Simulation summary

According to LDA, NiFe (space group #12) has a DOS within ~0.2 eV of E$_F$ of 0.836 states/eV per atom, an average v$_F$ of 3.146 10⁵ m/s, a spin polarization near the Fermi level of -61.89 % and a maximum spin magnetic moment on a single atom of 2.674 Bohr magnetons. In the lab, Fe0.5Ni0.5 (alloy, Fm-3m) shows an ordered moment of 2.6 μB (for Fe, neutron diffraction and magnetometry).
At the rVV10 level, potassium tantalate (KTaO$_3$) (space group #221) (-1.5% uniaxial strain along [111]) (remark: doubtful) shows an orientationally averaged effective hole mass (harmonic average) of 1.505 m_0.
According to PET-OMat-S (machine-learned potential), Sr$_2$TiNbO$_6$ (space group #123) (at 9 GPa) has a volume of 12 Å³/atom.
At the PET-MAD-S 1.6 (machine-learned potential) level, nisbite (nickel diantimonide) (-1.5% biaxial strain in the (010) plane) shows a strain energy per atom of 4.881 meV atom⁻¹ and an average in-plane normal stress (+ tensile, − compressive) of -2.491 GPa.